First-principles data

- In0.3125Ga0.6875N/In0.375Al0.1875Ga0.4375N on In0.0625Ga0.9375N(10−10): HSE06+SOC conduction-band offset (In0.375Al0.1875Ga0.4375N minus In0.3125Ga0.6875N) 0.0519 eV, calculated band gap of In0.3125Ga0.6875N 2.10 eV, calculated band gap of In0.375Al0.1875Ga0.4375N 2.36 eV